Simulation summary

Sc2Al3BN6 (Cm)
functional: LDA
hole conductivity effective mass (directional harmonic mean): 3.948 m0

tetra-auricupride (AuCu)
functional: EAM (force field)
elastic modulus C44: 60.36 GPa
Poisson's ratio (Voigt–Reuss–Hill average): 0.375
polycrystalline P-wave velocity: 3.349 km/s
vt (polycrystal): 1.495 km/s
ΘD (elastic): 206.3 K